First-principles data

With vdW-DF2, we obtain for a neutral missing vanadium atom in V2SnO6 (P-31m) (27-atom cell) a density of states within about 0.4 eV of the Fermi level of 0.363 states/eV per atom, a net spin moment of the cell of 0.000 μB and a largest spin moment on one atom of 0.000 μB.